Simulation summary

r2SCAN ΔSCF on r2SCAN+rVV10 geometries gives a surface Ir atom (bonded to 9 Ir, and to O of the adsorbate; level with the adsorbate-free surface's top heavy atom; one of 2 alike) beside intact adsorbed Si(OEt)4 on bare Ir(111) (coverage 0.98 per nm²) (remark: its lab check passed, but had no case like this) a core-level Ir 4f7/2 binding energy (from the Fermi level, calibrated to one measured line) of 60.48 eV, a core-level Ir 4f7/2 binding-energy shift (relative to the substrate's own line) of -0.33 eV, an initial-state part of the Ir 4f7/2 shift (relative to the substrate's own line) of -0.31 eV and a final-state (screening) part of the Ir 4f7/2 shift (relative to the substrate's own line) of -0.02 eV.